Simulation summary

DFT (r2SCAN) gives Mo(V) (site 2 of 2) in V2Ir3Pt3 [P-6m2] (1 in 6) a substitution energy of 0.88 eV.

SevenNet-0 (machine-learned potential) predicts that ZnGaSnSb3 [Imm2] has a bulk modulus of 41 GPa.

SevenNet-0 (machine-learned potential) predicts that Sc2SnN (11-20) [P63/mmc] (4.9 Å film) has a surface energy of 1.13 J/m².

hybrid DFT (HSE06) gives V(In)⁰ in MgInAl [P4/nmm] (54-atom cell, from the pure elements) (remark: doubtful: it includes the strain energy of another functional's geometry) a formation energy of 0.41 eV.

DFT-PBEsol predicts that B1 SrS (001) (9.0 Å film) has an ionization potential of 4.55 eV.

DFT-PBEsol gives Sc3GeS2 (001) [Immm] (16.7 Å film) a work function of 2.83 eV.

vdW-DF3-opt1 gives Nb5Ge (010) [Cmmm] (20.3 Å film) (remark: doubtful: it includes the strain energy of another functional's geometry) a surface energy of 2.78 J/m².

DFT-PBEsol predicts that V(P)⁰ (site 2 of 6) in In6AlP6As [R3m] (42-atom cell, from the pure elements) (remark: doubtful: it relaxed to a cell whose proportions differ from the given one's by over 8%) has a formation energy of 2.28 eV.

DFT (r2SCAN) gives V(Mo)⁰ (8-fold site) in Nb5Mo4Cu [P4/mmm] (40-atom cell, from the pure elements) a formation energy of 3.05 eV.

DFT (r2SCAN) predicts that V(Sb)⁰ (site 3 of 10) in InAl9Sb10 [P1] (40-atom cell) has a mean outward shift of the defect site's first shell of neighbours of -0.218 Å and a largest shift of a host atom of 0.719 Å.

DFT (r2SCAN) predicts that SnSi3C2Ge2 (11-20) [P3m1] (9.0 Å film) has a calculated smallest direct gap of 0.322 eV.

DFT (LDA) gives Ti4MnCo [P2/m] a density of states within about 0.4 eV of the Fermi level of 1.200 states/eV per atom.

rVV10 predicts that N(O) (1-fold site) in AgCrO3F [C2/m] (8.33% N) has a net spin moment of the cell of 1 μB and a largest spin moment on one atom of 0.282 μB.

hybrid DFT (HSE06) gives CuGeP2 (110) [I-42d] (5.6 Å film) (remark: doubtful: it includes the strain energy of another functional's geometry) a surface energy of 0.88 J/m².

PBEsol+U gives Fe2Si8As3P5 [P1] an onset of strong absorption (10 per μm) of 2.006 eV, a reflectance at 589 nm of 47.85 %, a refractive index at 589 nm of 5.410, an extinction coefficient at 589 nm of 0.639, a refractive index at 193 nm of 1.252 and an extinction coefficient at 193 nm of 3.047.

DFT (LDA) predicts that Sn(In) in Cu2InBi2Se2O4 [I4/mmm] (1 in 4) (remark: doubtful: it includes the strain energy of another functional's geometry) has a substitution energy of 0.34 eV.